Formula & Symmetry & Case & Theory & Remark & Highest zone-center phonon frequency [cm⁻¹] \\
\hline
Hf$_2$Mn$_3$Fe & R$\bar{3}$m & +2% axial strain along [0001] at fixed cross-section & SevenNet-l3i5 (machine-learned potential) & without LO-TO splitting & 264 \\
InAlPSb & Pmm2 & - & r2SCAN & without LO-TO splitting & 364 \\
CuYIn & P6$_3$/mmc & - & HISS & without LO-TO splitting & 187 \\
PtPbS$_2$Se & C2/m & - & r2SCAN+rVV10 & without LO-TO splitting & 358 \\
MgCd$_2$ZnSSe$_3$ & Pm & - & r2SCAN & without LO-TO splitting & 306 \\
L12 NbRh$_3$ & - & (111) in-plane biaxial strain of -1% & r2SCAN & without LO-TO splitting & 236 \\
ZrSn$_2$Se$_6$ & C2/m & - & r2SCAN+rVV10 & without LO-TO splitting & 252 \\
Au$_2$TiF$_6$ & P$\bar{3}$1m & - & AM05 & without LO-TO splitting & 580 \\
PtGe$_2$ & Fm$\bar{3}$m & - & HSE12s+SOC & without LO-TO splitting & 178 \\
DyAu3Ga2 & P6/mmm & - & MACE-MPA-0 (machine-learned potential) & without LO-TO splitting & 212 \\
KGe$_2$H$_3$O$_5$ & P1 & - & MACE-MPA-0 (machine-learned potential) & without LO-TO splitting & 3635 \\
chalcopyrite CdSiAs2 & I-42d & -1% biaxial strain in the (100) plane & HISS & without LO-TO splitting & 417 \\